aqueous-phase hydrolysis of the Si-O linkage by water in the Si(OH)$_2$F-OSi(OH)$_3$ cluster representing SiO$_2$, 2 further explicit waters, in pure water, associative path | ωB97M-V/C-PCM//B3LYP-D4 (remark: this method missed its lab check) | relative Gibbs energy of the post-reaction complex (25 °C, separated reactants as zero): 20.3 kJ/mol
aqueous-phase hydrolysis of the Ge-O linkage by water in the Ge(OH)$_3$-OGe(OH)$_3$ cluster representing GeO$_2$, 6 further explicit waters, in pure water, associative path | ωB97M-V/SMD//B3LYP-D4 (remark: this method missed its lab check) | relative Gibbs energy of the post-reaction complex (25 °C, separated reactants as zero): 10.4 kJ/mol
the aqueous cleavage of the Ge-Si bond of Ge(SiH3)(OH)2-SiH3 (a cluster model of SiGe) by OH⁻, 4 further explicit waters, etchant at 1 mol/L, associative path | ωB97M-V/C-PCM//B3LYP-D4 (remark: this method missed its lab check) | relative Gibbs energy of the post-reaction complex (25 °C, separated reactants as zero): -18.9 kJ/mol
rupture of the silicon–oxygen bond of the low-k organosilicate model compound Si(CH$_3$)(OH)$_2$-OH by the combined action of HF and H$_3$O⁺ in an aqueous medium, 3 further explicit waters, etchant at 1 mol/L, its parts already together, associative path | PBE0-D3(BJ)/SMD//B3LYP-D4 (remark: this method missed its lab check) | relative Gibbs energy of the post-reaction complex (25 °C, separated reactants as zero): -12.5 kJ/mol